Calculated properties

Calculations on Ni-site Co in NiZrSi<sub>2</sub> (space group Cmcm, No. 63) (1 in every 8 substituted) with HSE06 hybrid DFT yield an average DOS within approximately ±0.4 eV of the Fermi level of 0.181 states/eV per atom.
Calculations on YLaS<sub>2</sub> (11-20) (space group R-3m, No. 166) (7.9 Å thick) with HSE06 hybrid DFT yield an E<sub>vac</sub> − E<sub>F</sub> of 2.33 eV.
Calculations on Li-site Zn in LiSbS<sub>2</sub> (space group R-3, No. 148) (8.33% Zn-doped) with HSE06 hybrid DFT yield a computed largest energy gap near the Fermi level of 1.566 eV and a computed HOMO-LUMO energy gap ΔE<sub>HL</sub> of 0.000 eV.
With mBEEF, we obtain for Se-site Bi in ordered MgSe<sub>0.25</sub>Te<sub>0.75</sub> (space group R3m, No. 160) (1 in every 4 substituted) a net spin magnetization integrated over the cell of 1.001 μB and a maximum local spin moment of 0.312 μB.
Calculations on Hf substituting for Ta in Ti3TaIn2 (space group P4/mmm) (1 in 4) with HSE06 hybrid DFT yield an average DOS within approximately ±0.4 eV of the Fermi level of 0.577 states/eV per atom.
With DFT-LDA, we obtain for SnTi<sub>3</sub>C (space group P4/mbm, No. 127) (remark: doubtful: it includes the strain energy of another functional's geometry) a heat of formation of -0.67 eV/atom.
Calculations on Si-site Li in hexagonal YSi<sub>2</sub> (6.25% Li-doped) with DFT (PBEsol) yield an average DOS within approximately ±0.4 eV of the Fermi level of 0.455 states/eV per atom.
Calculations on Na5HClF3 (space group Cm) with SevenNet-0+D3(BJ) (machine-learned potential) yield an aggregate shear-wave velocity V<sub>S</sub> of 3.074 km/s and a Debye temperature Θ<sub>D</sub> from the average sound velocity of 416.0 K.
With HSE06 hybrid DFT, we obtain for SnZn<sub>2</sub>Sc<sub>2</sub> (1 0 0) (space group P4/mbm, No. 127) (10.2 Å thick) (remark: doubtful: it includes the strain energy of another functional's geometry) a specific surface energy of 1.25 J/m2.
With HSE06 hybrid DFT, we obtain for a neutral Ga vacancy (site 1 of 2) in MgGa3 (space group I4/mmm) (36-atom cell) an average DOS within approximately ±0.4 eV of the Fermi level of 0.338 states/eV per atom.
With HSE06 hybrid DFT, we obtain for Te-site Bi in PtHfSe<sub>2</sub>Te<sub>2</sub> (space group P-3m1, No. 164) (1 in every 8 substituted) an average DOS within approximately ±0.4 eV of the Fermi level of 0.168 states/eV per atom.
Calculations on GaAg<sub>2</sub>Ca (space group R-3m, No. 166) with PET-OMat-S (machine-learned potential) yield a heat of formation of -0.26 eV/atom.